compound  space group  case  method  result
Al2Ti6O  #164  (0001) surface plane, film thickness 9.3 Å  DFT-r2SCAN  ⟨d_NN⟩ 2.250 Å; slab thickness d between the centres of the outermost atoms 7.201 Å; minimum nearest-neighbour distance 2.072 Å
Hf3PTe3  #11  (010) surface plane, film thickness 3.8 Å  r²SCAN+SOC  calculated band gap 0.00 eV
Ca3Ga4Si2  -  (110) film, about 8 Å thick (on the ordered crystal's own axes), with Y for the outermost Ca  DFT-r2SCAN  density of states within about 0.2 eV of the Fermi energy 0.306 states/eV per atom
PbSn5O8  #10  -  DFT-r2SCAN  R(589 nm) 15.22 %; index of refraction at 589 nm 2.231; k (589 nm) 0.295; index of refraction at 193 nm 2.079; k (193 nm) 1.326
Al2AuZr  #123  Pt_Au, site fraction 1/8  DFT-r2SCAN  lattice parameter a 4.166 Å; cell length c 3.985 Å; average nearest-neighbor distance at the 12-coordinate dopant site 2.866 Å; relative change in volume per atom -0.559 %
RuFeCa2Ba4Se12  #12  -  SOGGA  maximum local spin moment 3.006 μB
NaZr2AsTe2  R-3m  -  DFT-HSE06  density of states within about 0.4 eV of the Fermi energy 0.252 states/eV per atom
Al5NiCoRu3  #99  (110) surface plane, film thickness 4.2 Å  DFT-r2SCAN  density of states within about 0.2 eV of the Fermi energy 0.720 states/eV per atom; spin polarization near E_F -1.98 %; maximum local spin moment 1.501 μB
Ga6HfSc  #123  neutral Sc_Ga (next to 8 Ga and 4 Hf), 32 atoms per supercell  DFT (LDA)  density of states within about 0.4 eV of the Fermi energy 0.385 states/eV per atom
Al2Cu3Ag  #156  -  EAM (force field)  bulk modulus B_0 109 GPa
Sn2Lu  #63  (001) surface plane, film thickness 6.4 Å  PET-MAD-S 1.6 (machine-learned potential)  surface energy σ 1.07 J m-2
ZnAg4La  #216  -  DFT-r2SCAN  lattice parameter a 7.885 Å
InSc2N  #63  (001) surface plane, film thickness 11.2 Å  MS1  density of states within about 0.2 eV of the Fermi energy 0.556 states/eV per atom
TlSe-type In0.5Ga0.5Se  #140  (100) surface plane, film thickness 8.1 Å  DFT-r2SCAN  work function φ 5.13 eV
ordered Zn0.5Cd0.5InGaSe2Te2  #5  -  PET-OMat-S (machine-learned potential)  volume 31.4 A^3/atom
ordered AcOBr0.25Cl0.75  #107  -  DFT-PBEsol  formation energy from the elements -3.20 eV/atom